Task: estimate the r²SCAN+rVV10 result for atomic F adsorbed on graphite(0001) (θ = 0.77 nm⁻²).
Answer: net Bader charge of the adsorbate -0.59 e, change in surface work function due to the adsorbate 0.76 eV and absolute Hirshfeld spin moment of the adsorbate 0.00 μB

Q: What does r²SCAN+rVV10 give for MgCp2 adsorbed on Ge(100)-(2×1), with one Cl on each dimer atom (undissociated, 0.78 molecules/nm²) (remark: at best metastable, as a reacted form is lower in r2SCAN+rVV10)?
A: The net Bader charge of the adsorbate is 0.04 e and the E_vac(after adsorption) − E_vac(before adsorption) is -0.16 eV.

Q: What does r²SCAN+rVV10 give for trisilylamine adsorbed on fluorinated monoclinic HfO2(001), with 7.6 bridging F per nm² (undissociated, 0.95 molecules/nm²) (remark: one of several forms of this termination; the surface is metastable, as it has a lower form; at best metastable, as a reacted form is lower in r2SCAN+rVV10)?
A: The net Bader charge of the adsorbate is 0.11 e and the E_vac(after adsorption) − E_vac(before adsorption) is -0.54 eV.

Q: What does rev-vdW-DF2 give for Al(C2H5)3 adsorbed on Al-terminated θ-CuAl2(001) precovered with 2.2 acac per nm² (1.83 nm² cell, acac: acetylacetonate) (remark: the surface itself rearranges; the layer rearranges into a higher form than its reference, and a lower one may exist; the layer has a lower arrangement that the search missed)?
A: The net Bader charge of the adsorbate is -0.02 e, the ΔΦ (after minus before adsorption) is 0.39 eV and the highest harmonic wavenumber of the adsorbate is 2978 cm^-1.

Task: estimate the rev-vdW-DF2 result for Ru(C2H5)Cp(CO)2 adsorbed on Ru(0001) precovered with 7.5 H per nm² (A = 1.59 nm²).
Answer: net Bader charge of the adsorbate -0.81 e, ΔΦ (after minus before adsorption) -0.87 eV and highest harmonic wavenumber of the adsorbate 3172 cm^-1

Task: estimate the r²SCAN+rVV10 result for H2S adsorbed on α-cristobalite SiO2(101) with 4.9 Cl per nm² (coverage 0.61 per nm², intact).
Answer: net Bader charge of the adsorbate 0.01 e and E_vac(after adsorption) − E_vac(before adsorption) 0.02 eV

Q: What does rev-vdW-DF2 give for the CNH2 adsorbate on Mo(110)?
A: The net Bader charge of the adsorbate is -0.80 e, the Δφ on adsorption at 1.12 nm² per adsorbate is -0.54 eV and the highest harmonic wavenumber of the adsorbate is 3421 cm^-1.

Task: estimate the r²SCAN+rVV10 result for pyrrole adsorbed on bare W(110) (coverage 0.88 per nm², intact).
Answer: net Bader charge of the adsorbate -1.10 e and change in surface work function due to the adsorbate -1.07 eV

Task: estimate the r²SCAN+rVV10 result for Ru(EtCp)2 adsorbed on a free monolayer of MoS2 (undissociated, 0.72 molecules/nm²).
Answer: net Bader charge of the adsorbate 0.00 e and E_vac(after adsorption) − E_vac(before adsorption) -0.09 eV

Q: What does r²SCAN+rVV10 give for AlMe3 on H-terminated Si(100)-(2×1) with one H per dimer atom (undissociated, 0.85 molecules/nm²)?
A: The net Bader charge of the adsorbate is 0.00 e and the E_vac(after adsorption) − E_vac(before adsorption) is 0.24 eV.

Task: estimate the r²SCAN+rVV10 result for SiMe2(NMe2)2 adsorbed on bare Ir(111) (undissociated, 0.98 molecules/nm²).
Answer: net Bader charge of the adsorbate 0.27 e and change in surface work function due to the adsorbate -2.30 eV

Task: estimate the rev-vdW-DF2 result for the CH2CNHCH2 adsorbate on Co(0001).
Answer: net Bader charge of the adsorbate -0.65 e, Δφ on adsorption at 0.85 nm² per adsorbate -1.09 eV and highest harmonic wavenumber of the adsorbate 3338 cm^-1

Q: What does rev-vdW-DF2 give for CHOH adspecies on the Si termination of NbSi2(10-12) (remark: the surface itself rearranges)?
A: The net Bader charge of the adsorbate is -1.09 e, the Δφ on adsorption at 1.53 nm² per adsorbate is -0.16 eV and the highest harmonic wavenumber of the adsorbate is 3154 cm^-1.

Task: estimate the rev-vdW-DF2 result for MoO(NH3)Cl4 adsorbed on Mo/N-terminated β-Mo2N(001).
Answer: net Bader charge of the adsorbate -1.57 e, Δφ on adsorption at 1.08 nm² per adsorbate 0.48 eV and highest harmonic wavenumber of the adsorbate 3440 cm^-1

Q: What does rev-vdW-DF2 give for the CHCC adsorbate on Rh(211)?
A: The net Bader charge of the adsorbate is -0.55 e, the Δφ on adsorption at 1.07 nm² per adsorbate is -0.23 eV and the highest harmonic wavenumber of the adsorbate is 3115 cm^-1.

Task: estimate the r²SCAN+rVV10 result for MoOCl4 adsorbed on bare Cu(111) (coverage 1.14 per nm², intact) (remark: at best metastable, as a reacted form is lower in r2SCAN+rVV10).
Answer: net Bader charge of the adsorbate -1.03 e and change in surface work function due to the adsorbate 0.33 eV

Task: estimate the r²SCAN+rVV10 result for AlMe2Cl adsorbed on TiN(111), with a full layer of NH in the places of the next N (undissociated, 1.08 molecules/nm²) (remark: an idealized termination; a bond of the surface opens).
Answer: net Bader charge of the adsorbate 0.03 e and change in surface work function due to the adsorbate 1.94 eV

Task: estimate the r²SCAN+rVV10 result for trisilylamine adsorbed on fluorinated α-Al2O3(0001), with 15.3 bridging F per nm² (undissociated, 0.73 molecules/nm²).
Answer: net Bader charge of the adsorbate 0.04 e and E_vac(after adsorption) − E_vac(before adsorption) 0.08 eV

Task: estimate the rev-vdW-DF2 result for Rh(C2H5)F3 adsorbed on Al/Rh-terminated RhAl(110).
Answer: net Bader charge of the adsorbate -1.92 e, Δφ on adsorption at 1.01 nm² per adsorbate -0.07 eV and highest harmonic wavenumber of the adsorbate 3015 cm^-1

Q: What does r²SCAN+rVV10 give for SnCl4 adsorbed on the clean anatase TiO2(101) surface (undissociated, 0.86 molecules/nm²)?
A: The net Bader charge of the adsorbate is -0.04 e and the E_vac(after adsorption) − E_vac(before adsorption) is 0.53 eV.

Task: estimate the rev-vdW-DF2 result for CHNH2 adsorbed on the Co/Si-terminated CoSi2(110) surface.
Answer: net Bader charge of the adsorbate -0.65 e, Δφ on adsorption at 1.21 nm² per adsorbate -0.75 eV and highest harmonic wavenumber of the adsorbate 3447 cm^-1

Task: estimate the r²SCAN+rVV10 result for adsorbed GeH4 on the clean (001) surface of C54-TiSi2 (undissociated, 0.64 molecules/nm²) (remark: partly dissociated, with a bond stretched by over 18%; the thin slab distorts; the surface is metastable, as it has a lower form; at best metastable, as a reacted form is lower in r2SCAN+rVV10).
Answer: net Bader charge of the adsorbate -0.62 e and change in surface work function due to the adsorbate 0.20 eV

Task: estimate the r²SCAN+rVV10 result for SiF4/θ-TaN(0001) with a full monolayer of NH on the next-layer N positions (undissociated, 1.12 molecules/nm²) (remark: an idealized termination).
Answer: net Bader charge of the adsorbate -0.03 e and change in surface work function due to the adsorbate 0.05 eV

Q: What does r²SCAN+rVV10 give for ClF3 adsorbed on the clean β-Ga2O3(010) surface (undissociated, 0.73 molecules/nm²) (remark: the surface is metastable, as it has a lower form; at best metastable, as a reacted form is lower in r2SCAN+rVV10)?
A: The net Bader charge of the adsorbate is -0.21 e and the E_vac(after adsorption) − E_vac(before adsorption) is 0.03 eV.

Task: estimate the rev-vdW-DF2 result for CH2 adsorbed on Si-terminated IrSi(011) (axes b < a < c).
Answer: net Bader charge of the adsorbate -0.79 e, Δφ on adsorption at 1.57 nm² per adsorbate -0.06 eV and highest harmonic wavenumber of the adsorbate 3079 cm^-1

Task: estimate the r²SCAN+rVV10 result for Hf(OMe)4 adsorbed on Si0.5Ge0.5(100)-(2×1), with one H on each dimer atom (coverage 0.82 per nm², intact) (remark: one random arrangement of the alloy; at best metastable, as a reacted form is lower in r2SCAN+rVV10).
Answer: net Bader charge of the adsorbate -0.04 e and E_vac(after adsorption) − E_vac(before adsorption) -0.37 eV

Q: What does rev-vdW-DF2 give for Sc(C2H5)Cl2 adsorbed on the Al/Sc-terminated Al3Sc(111) surface?
A: The net Bader charge of the adsorbate is -0.54 e, the Δφ on adsorption at 1.16 nm² per adsorbate is -0.10 eV and the highest harmonic wavenumber of the adsorbate is 2996 cm^-1.

Task: estimate the rev-vdW-DF2 result for CH2CCHCC/ScSi(010) (Sc/Si-terminated, axis convention c < a < b).
Answer: net Bader charge of the adsorbate -2.50 e, Δφ on adsorption at 1.16 nm² per adsorbate 0.54 eV and highest harmonic wavenumber of the adsorbate 3013 cm^-1

Task: estimate the r²SCAN+rVV10 result for pyridine adsorbed on a free monolayer of h-BN (undissociated, 0.74 molecules/nm²).
Answer: net Bader charge of the adsorbate 0.01 e and E_vac(after adsorption) − E_vac(before adsorption) -0.05 eV

Task: estimate the rev-vdW-DF2 result for CCHCHCHCCC adsorbed on Al/Ni-terminated NiAl(110).
Answer: net Bader charge of the adsorbate -2.68 e, Δφ on adsorption at 0.94 nm² per adsorbate -0.55 eV and highest harmonic wavenumber of the adsorbate 3077 cm^-1

Q: What does r²SCAN+rVV10 give for MoO2Cl2 on unpassivated, bare Pd(111) (undissociated, 0.95 molecules/nm²) (remark: at best metastable, as a reacted form is lower in r2SCAN+rVV10)?
A: The net Bader charge of the adsorbate is -0.27 e and the change in surface work function due to the adsorbate is 0.49 eV.